{"formula": "InSb₃Se₃Te₃", "sg": "Cm", "case": "nanosheet, 2-layer slab", "xc": "PBE+D3(BJ)", "cleavage energy [J/m2]": 0.45}